Relaxed structures from a DFT study of Li on Al's site next to Ti on Al's site in AlN (P63mc)

They can include metastable forms, forms that only their symmetry keeps from distorting, and reference structures, such as a clean host or a free molecule. Many lattices were held, and may come from another functional. Learned potentials proposed many of the starting structures, and made any amorphous part.

A supercell with the defect (78 Al, 1 Li, 80 N and 1 Ti atoms, charge -1), relaxed in r2SCAN:
160
Lattice="-12.4285 0 0 6.2142 -5.3817 9.9579 -1.5536 13.4542 0" pbc="T T T"
Al -12.425 1.8 0
Al -9.323 1.794 0.001
Al -10.873 4.486 0.005
Al -7.776 4.479 0.003
Al -1.547 4.478 0.003
Al -6.23 7.147 0.001
Al -3.092 7.148 0.003
Al -12.421 7.171 0.004
Al -9.328 7.172 0.004
Al -10.875 9.867 0.003
Al -7.807 9.879 0.003
Al -1.515 9.878 0.004
Al -12.424 12.56 0.001
Al -9.326 12.561 -0.001
N -10.87 -0.894 1.904
N -7.772 -0.894 1.902
N -4.68 -0.885 1.908
N -1.534 -0.885 1.909
N -9.322 1.797 1.902
N -6.219 1.8 1.899
N -3.107 1.796 1.902
N 0.006 1.801 1.903
N -10.873 4.488 1.9
N -7.772 4.483 1.899
N -4.661 4.486 1.898
N -1.55 4.482 1.899
N -9.325 7.174 1.898
N -6.218 7.169 1.894
N -3.103 7.169 1.895
N 0.004 7.174 1.898
N -4.661 9.846 1.897
N -10.875 9.868 1.898
N -7.772 9.865 1.899
N -1.549 9.866 1.9
Al -4.661 11.678 2.448
Al -10.874 0.9 2.495
Al -7.769 0.9 2.491
Al -4.665 0.904 2.489
Al -1.549 0.905 2.491
Al -9.326 3.591 2.503
Al -6.217 3.591 2.491
Al -3.105 3.589 2.49
Al 0.006 3.593 2.503
Al -10.874 6.277 2.518
Al -7.777 6.276 2.498
Al -4.661 6.277 2.494
Al -1.545 6.275 2.498
Al -9.328 8.965 2.5
Al -6.233 8.955 2.495
Al -3.088 8.956 2.496
Al 0.006 8.965 2.5
Al -10.875 11.66 2.495
Al -7.774 11.663 2.494
Al -1.547 11.663 2.495
N -9.321 -1.791 4.393
N -6.216 -1.796 4.39
N -3.108 -1.797 4.365
N 0.003 -1.794 4.392
N -7.766 0.896 4.389
N -4.661 0.9 4.389
N -1.555 0.899 4.389
N 1.554 0.899 4.395
N -9.319 3.589 4.395
N -6.212 3.588 4.388
N -3.11 3.589 4.388
N -0.002 3.59 4.395
N -7.764 6.276 4.381
N -4.661 6.281 4.387
N -1.557 6.277 4.381
N 1.554 6.277 4.404
N -9.324 8.975 4.383
N -6.216 8.967 4.387
N -3.105 8.969 4.388
N 0.003 8.976 4.383
Al -7.767 -0.899 4.982
Al -4.659 -0.9 4.968
Al -1.557 -0.9 4.97
Al 1.555 -0.897 4.985
Al -9.319 1.797 4.985
Al -6.214 1.795 4.979
Al -3.107 1.797 4.978
Al -0.001 1.798 4.985
Al -7.768 4.491 4.982
Al -4.661 4.488 4.98
Al -1.553 4.492 4.981
Al 1.554 4.493 5.05
Al -9.324 7.176 5.034
Al -6.22 7.171 4.991
Al -3.101 7.171 4.991
Al 0.002 7.176 5.034
Al -7.776 9.862 4.99
Al -4.661 9.866 4.975
Al -1.545 9.863 4.991
Al 1.554 9.861 4.989
N -6.202 -3.566 6.883
N -3.108 -3.589 6.874
N -0.011 -3.562 6.885
N 3.108 -3.578 6.884
N -7.762 -0.901 6.881
N -4.656 -0.894 6.871
N -1.565 -0.9 6.872
N 1.554 -0.893 6.884
N -6.21 1.791 6.879
N -3.111 1.794 6.877
N -0.02 1.766 6.883
N 3.128 1.767 6.883
N 1.553 4.351 6.899
N -7.753 4.481 6.878
N -4.661 4.48 6.878
N -1.568 4.482 6.878
N -9.211 7.239 6.86
N -6.194 7.17 6.885
N -3.128 7.171 6.885
N -0.11 7.24 6.86
Al -0.006 3.582 7.427
Al 3.112 3.582 7.428
Li 1.554 6.297 7.422
Al -6.207 -1.792 7.467
Al -3.11 -1.8 7.464
Al -0.005 -1.786 7.466
Al 3.109 -1.797 7.468
Al -7.758 0.887 7.469
Al -4.659 0.895 7.464
Al -1.566 0.887 7.465
Al 1.554 0.904 7.461
Al -6.212 3.587 7.466
Al -3.109 3.588 7.465
Al -7.785 6.295 7.46
Al -4.661 6.276 7.471
Al -1.537 6.296 7.459
Al 3.111 8.95 7.461
Al -6.219 8.963 7.463
Al -3.102 8.966 7.463
Al -0.003 8.95 7.46
N -4.659 -4.484 9.37
N -1.556 -4.481 9.37
N 1.549 -4.467 9.376
N 4.666 -4.467 9.377
N -6.208 -1.789 9.369
N -3.111 -1.796 9.366
N -0.004 -1.783 9.37
N 3.108 -1.787 9.372
N -4.66 0.893 9.363
N -1.567 0.886 9.368
N 1.554 0.904 9.368
N 4.673 0.887 9.37
N -6.201 3.581 9.368
N -3.12 3.582 9.367
N -0.067 3.561 9.358
N 3.173 3.561 9.359
N -7.755 6.277 9.377
N -4.661 6.276 9.375
N -1.566 6.278 9.377
N 1.553 6.303 9.54
Ti 1.553 4.501 9.868
Al -0.002 -3.58 9.954
Al 3.108 -3.587 9.955
Al 1.553 -0.897 9.956
Al -0.023 7.197 9.951
Al 3.13 7.196 9.952
